Simulation summary

formula; case; functional; mean nearest-neighbor separation [Å]; thickness between the outermost atoms [Å]; nearest-neighbour separation between a substitutional atom and the host film [Å]
Pd7Ag2; (10-11) thin film, roughly 11 Å in thickness, a {311} face of the cubic parent, outermost silver substituted with gold; DFT (PBEsol); 2.694; 9.408; 2.696